Simulation summary

low-density a-InGaZnO4 (ρ = 5.53 g/cm³), Ga atom (bonded to 4 O at 1.82 to 1.85 Å), sample 7, generated by quenching, no defect introduced
functional: LAK on r2SCAN geometries
remark: such values missed their lab check; a learned potential made the glass
quadrupole coupling C_Q of ⁷¹Ga: -7.2 MHz